First-principles data

ωB97M-V/C-PCM//B3LYP-D4 predicts that the aqueous cleavage of the Si-O bond of Si-OH at a corner of the cage Si4O6, whose other corners bear H (a cluster model of SiO2) by acid hydrolysis with H3O⁺ (associative pathway, 3 additional explicit waters, etchant concentration 1 mol/L) (remark: this method missed its lab check; probably too high, as the hydronium must stay beside the bond) has a relative free energy ΔG of the adduct INT3 at 25 °C with the separated reactants as reference of 73.1 kJ mol⁻¹, a TS4 Gibbs energy ΔG referenced to the separate reactants at 25 °C (Si–O bond rupture) of 74.7 kJ mol⁻¹ and a relative Gibbs energy of the post-reaction complex (25 °C, separated reactants as zero) of 38.8 kJ mol⁻¹.
r²SCAN gives Ar at a vacancy trap on the Ti sublattice of pentatitanium trisilicide (Ti5Si3) (P6_3/mcm, hexagonal) (lowest-energy Ti site, Ar coordinated by 5 Ti and 3 Si) a Bader charge on Ar of -0.28 e and an Ar Bader volume of 17.4 Å³.
HSE06 gives Nb on Hf's site next to Sr on Hf's site in monoclinic HfO2 (P21/c) (charge -2, spin 1/2, about C1 symmetry, nucleus: O with 1 Nb at 2.04 Å and 2 Hf at 2.06 to 2.12 Å, 2.04 Å from the atom with the most spin) a ¹⁷O isotropic hyperfine coupling constant of 3.19 MHz, an electron–nuclear dipolar coupling constant T for ¹⁷O (A∥ = A_iso + 2T) of -3.81 MHz, a spin-up minus spin-down electron count in the atom's Voronoi cell of 0.034 electrons and a l = 1 component of the spin population in the atom's PAW sphere of 0.006 electrons.
r²SCAN predicts that Ca on Al's site next to a vacancy of N in wurtzite AlN (P63mc) (net spin 0 μB at charge +2 and 1 μB at charge +1) has a configuration coordinate displacement ΔQ for the +2/+1 transition of 2.62 amu^½ Å and a largest atomic displacement between the +2 and +1 charge states of 0.30 Å.
PBEsol predicts that single-layer GaInS2Se with the α-In2Se3 structure, layer sequence S–Ga–Se–In–S from the bottom (geometry optimized from a polar guess, CN 4 metal at the bottom and CN 6 metal at the top) (remark: not checked against measurements) has a cell parameter a of 3.785 Å, a thickness t between the top and bottom planes of atoms of 6.29 Å, a height of the middle anion above the metals' mean of 0.288 Å, a perpendicular 2D polarization P⊥ (positive from bottom to top) of -12.40 pC/m and an electric potential of the vacuum above relative to the vacuum below of -1.401 V.
optB88-vdW//rev-vdW-DF2 gives HCOOH/Ru(0001) precovered with hfac at a density of 1.3 nm⁻² (1.59 nm² cell, hfac: hexafluoroacetylacetonate) (remark: the same calculation in rev-vdW-DF2 missed its lab check on clean surfaces; an adsorbed state may be short-lived) an E_ads (negative if bound) of -1.22 eV.
r²SCAN+rVV10//rev-vdW-DF2 predicts that the bond-breaking step that turns adsorbed CH3CH(CH2)N into adsorbed CH3CH(CH)N plus hydrogen adatom on Co/Si-terminated CoSi2(110) (remark: the same calculation in rev-vdW-DF2 missed its lab check) has a transition-state energy relative to the adsorbed reactant of 0.47 eV.
ωB97M-V/SMD//B3LYP-D4 predicts that the first transition state in the aqueous cleavage of the Ge-Ge bond of GeH(GeH3)2-GeH3 (a cluster model of germanium) by HF with H3O⁺ (3 further explicit waters, etchant at 1 mol/L, its parts already together, dissociative path; at this point: Ge-Ge breaks and 2 H transfers) has a Ge(central)–Ge(leaving) Wiberg index of 0.49, an IAO atomic charge at the Ge centre of 0.17 e and an IAO charge on the leaving Ge of 0.45 e.
PBEsol predicts that equiatomic iron-cobalt (CoFe) (Pm-3m, cubic) (under (110)[1-11] shear, all other stress components relaxed) has a τ_true at shear strain γ = 17.5% of 7.74 GPa, a τ_true at shear strain γ = 19.2% of 7.45 GPa and a τ_true at shear strain γ = 21% of 6.67 GPa.
r²SCAN+rVV10 in VASP predicts that a 4-atom palladium cluster supported on monolayer PtSe2 in the 1T phase (unreacted adsorbed state) (remark: this method missed its lab check) has an energy change on going from the flat-lying to the heaped or upright form of 0.29 eV.
r²SCAN with a full core hole gives an O atom (neighbours Ga at 1.77 Å (which has 4 O), Zn at 1.94 Å (4 O), In at 2.15 Å (5 O); 1.8 Å from the defect) at an O vacancy (charge +2; the missing O was bonded to 1 In, 1 Ga and 1 Zn; nearest metals Ga at 2.2 Å, In at 2.3 Å, Zn at 2.3 Å, Zn at 2.7 Å and Zn at 3.2 Å) in non-crystalline InGaZnO4 formed by cooling at 3 kelvin per picosecond (broadening width 1 eV, energies corrected to reproduce the experimental peak in ZnO) (remark: such values missed their lab check; a learned potential made the glass) an oxygen K-edge XAS onset (0.25 Mb cross-section threshold) of 531.99 eV, an absorption-weighted mean photon energy ⟨E⟩ at the O K edge from 528 to 548 eV of 538.77 eV, an energy position of peak 1 of 4 in the O K-edge X-ray absorption near-edge structure of 533.7 eV, an O K-edge XAS peak position (peak 2 of 4) of 537.6 eV, an E_peak (O K-edge absorption, peak 3 of 4) of 541.3 eV and an O K-edge NEXAFS peak position (4th of 4) of 546.1 eV.
HSE06 on r²SCAN geometries gives an H atom (neighbours Ga at 1.67 Å (which has 4 O), In at 2.22 Å (4 O); nearest O at 2.52 and 2.56 Å) at an O vacancy holding two H (charge +2; as one H on metal and a hydroxyl; the missing O was bonded to 2 In and 2 Ga; nearest metals Ga at 2.0 Å, In at 2.3 Å, Ga at 2.3 Å, In at 3.0 Å and In at 3.3 Å) in amorphous ternary oxide containing indium and gallium in a mole ratio of 1 to 1 (remark: such values missed their lab check, which had only other elements; a learned potential made the glass) a ²H C_Q of 0.063 MHz and a quadrupolar asymmetry parameter ηQ of 0.08.